Simulation summary

Task: estimate the B3LYP result for cubic CaCu₃Si₄O₁₂ in Im-3.
Answer: Hill shear modulus 177.2 GPa, VRH Young's modulus 433.6 GPa, single-crystal elastic constant C11 472.7 GPa, single-crystal elastic constant C12 155.4 GPa, single-crystal elastic constant C44 190.8 GPa and maximum spin magnetic moment on a single atom 0.728 μB

Q: What does rVV10 give for a sheet of In6Ga2TeSe7 in Cm (2 layers)?
A: The calculated Eg^dir is 0.773 eV.